optB88-vdW run on dhcp Pd [P63/mmc, hexagonal], (0001) surface, 6.8 Å thick film finished: electronic DOS in a window of about ±0.2 eV centered on the Fermi energy = 2.495 states/eV per atom
r2SCAN meta-GGA run on LaPd2Sb2 [P4/nmm, tetragonal], (1 0 0) surface, 9.3 Å thick film finished: electronic DOS in a window of about ±0.2 eV centered on the Fermi energy = 0.515 states/eV per atom
SCC-DFTB (tight binding) run on Ag [Fm-3m, cubic], (1 1 1) surface, 7.2 Å thick film finished: electronic DOS in a window of about ±0.2 eV centered on the Fermi energy = 0.379 states/eV per atom
r2SCAN+SOC run on TaN [P63/mmc], (10-10) surface, 5.1 Å film finished: electronic DOS in a window of about ±0.2 eV centered on the Fermi energy = 0.528 states/eV per atom
DFT (PBE) run on BaAu2PbO4 [C2/m], (010) surface, 9.5 Å film (remark: doubtful) finished: electronic DOS in a window of about ±0.2 eV centered on the Fermi energy = 0.397 states/eV per atom
DFT (PBE) run on LaH2, (111)-oriented film, thickness of about 10 Å, with substitution of the outermost H by Br finished: electronic DOS in a window of about ±0.2 eV centered on the Fermi energy = 0.275 states/eV per atom
DFT (PBE) run on In2PAs [R-3m], (11-20) surface, 3.9 Å film finished: electronic DOS in a window of about ±0.2 eV centered on the Fermi energy = 0.303 states/eV per atom
DFT (PBEsol) run on AlCu, (110)-oriented film, film thickness ~8 Å (remark: doubtful) finished: electronic DOS in a window of about ±0.2 eV centered on the Fermi energy = 0.413 states/eV per atom
DFT (PBEsol) run on CoCu3 [Cmcm, orthorhombic], (0 0 1) surface, 3.5 Å thick film finished: electronic DOS in a window of about ±0.2 eV centered on the Fermi energy = 1.106 states/eV per atom, spin polarisation in the vicinity of the Fermi level = -67.75 %, largest local spin magnetic moment μ_spin = 1.647 μ_B
DFT (PBEsol) run on dhcp Co finished: electronic DOS in a window of about ±0.2 eV centered on the Fermi energy = 0.866 states/eV per atom, spin polarisation in the vicinity of the Fermi level = -64.91 %, largest local spin magnetic moment μ_spin = 1.694 μ_B [experiment: Co (phase not stated): ordered moment 1.71 μB (for Co, net of 3d and 4s parts, neutron diffraction)]
DFT (PBE) run on Fe2CoPd [P4/mmm, tetragonal], (1 1 0) surface, 7.8 Å thick film finished: electronic DOS in a window of about ±0.2 eV centered on the Fermi energy = 0.871 states/eV per atom, spin polarisation in the vicinity of the Fermi level = -58.05 %
DFT (PBEsol) run on TiSi2-type TiGe2, (0 1 0) surface, 10.7 Å thick film finished: electronic DOS in a window of about ±0.2 eV centered on the Fermi energy = 0.522 states/eV per atom
DFT (PBE) run on Ca6AuMg [C2/m, monoclinic], (1 0 0) surface, 17.7 Å thick film finished: electronic DOS in a window of about ±0.2 eV centered on the Fermi energy = 1.012 states/eV per atom
RPBE run on Ta2WMo2 [Cm] finished: electronic DOS in a window of about ±0.2 eV centered on the Fermi energy = 0.544 states/eV per atom
DFT (PBEsol) run on Hf3TiC4 [P4/mmm], (110) surface, 6.8 Å film finished: electronic DOS in a window of about ±0.2 eV centered on the Fermi energy = 0.189 states/eV per atom
DFT (PBEsol) run on InPbTe2 [P4/mmm, tetragonal], (1 1 0) surface, 9.5 Å thick film (remark: doubtful) finished: electronic DOS in a window of about ±0.2 eV centered on the Fermi energy = 0.338 states/eV per atom
DFT (PBEsol) run on TiVN2 [P4/mmm, tetragonal], (1 1 0) surface, 8.3 Å thick film finished: electronic DOS in a window of about ±0.2 eV centered on the Fermi energy = 0.669 states/eV per atom
DFT (PBEsol) run on W3Ag [Cmmm, orthorhombic], (0 1 0) surface, 6.6 Å thick film finished: electronic DOS in a window of about ±0.2 eV centered on the Fermi energy = 0.878 states/eV per atom
DFT-LDA run on ScGe [Cmcm, orthorhombic], (0 1 0) surface, 5.1 Å thick film finished: electronic DOS in a window of about ±0.2 eV centered on the Fermi energy = 0.855 states/eV per atom
DFT (PBEsol) run on Cu2Sb-type MnAlGe, (0 0 1) surface, 5.8 Å thick film (remark: doubtful) finished: electronic DOS in a window of about ±0.2 eV centered on the Fermi energy = 0.434 states/eV per atom, spin polarisation in the vicinity of the Fermi level = 23.08 %
r2SCAN meta-GGA run on PtNiGeSi [P21/m, monoclinic], (0 1 0) surface, 5.3 Å thick film finished: electronic DOS in a window of about ±0.2 eV centered on the Fermi energy = 0.538 states/eV per atom
DFT (PBE) run on SrZn2Si2 [Imm2], (010) surface, 4.4 Å film (remark: doubtful) finished: electronic DOS in a window of about ±0.2 eV centered on the Fermi energy = 0.565 states/eV per atom
DFT (PBEsol) run on WGeSi, (110)-oriented film, film thickness ~12 Å finished: electronic DOS in a window of about ±0.2 eV centered on the Fermi energy = 0.632 states/eV per atom
DFT (PBE) run on HfZr2N3 [I4/mmm, tetragonal] finished: electronic DOS in a window of about ±0.2 eV centered on the Fermi energy = 0.315 states/eV per atom, G_VRH = 152.7 GPa, Young's modulus (Voigt–Reuss–Hill average) = 382.0 GPa, elastic stiffness constant C11 = 451.6 GPa, elastic stiffness constant C12 = 206.6 GPa, elastic stiffness constant C13 = 109.4 GPa
DFT (PBE) run on NiCuAl2 [P4/mmm] finished: electronic DOS in a window of about ±0.2 eV centered on the Fermi energy = 0.226 states/eV per atom, Fermi-surface average of vF = 8.772 10⁵ m/s
DFT (PBE) run on Pt3Au [Pm-3m], (111) surface, 4.6 Å film (remark: doubtful) finished: electronic DOS in a window of about ±0.2 eV centered on the Fermi energy = 1.523 states/eV per atom
DFT (PBEsol) run on FeTi2S2Se2 [C2/m, monoclinic], (0 0 1) surface, 5.2 Å thick film (remark: doubtful) finished: electronic DOS in a window of about ±0.2 eV centered on the Fermi energy = 0.678 states/eV per atom
DFT (PBE) run on NaCr2S4 [P2/m, monoclinic], (1 1 0) surface, 9.0 Å thick film finished: electronic DOS in a window of about ±0.2 eV centered on the Fermi energy = 0.554 states/eV per atom, spin polarisation in the vicinity of the Fermi level = 100 %, largest local spin magnetic moment μ_spin = 2.603 μ_B
DFT (PBE) run on GaBi [P4/nmm, tetragonal], (1 0 0) surface, 9.3 Å thick film finished: electronic DOS in a window of about ±0.2 eV centered on the Fermi energy = 0.424 states/eV per atom
r2SCAN meta-GGA run on MoReS4 [C2/m, monoclinic], 2D slab, 2-layer-thick film finished: electronic DOS in a window of about ±0.2 eV centered on the Fermi energy = 0.439 states/eV per atom
optB86b-vdW run on Ru2PtNi [Pmmm, orthorhombic], (1 1 0) surface, 8.7 Å thick film finished: electronic DOS in a window of about ±0.2 eV centered on the Fermi energy = 1.601 states/eV per atom
DFT (PBE) run on WMo2CrN4 [P-3m1, trigonal], (11-20) surface, 5.6 Å thick film (remark: doubtful) finished: electronic DOS in a window of about ±0.2 eV centered on the Fermi energy = 0.620 states/eV per atom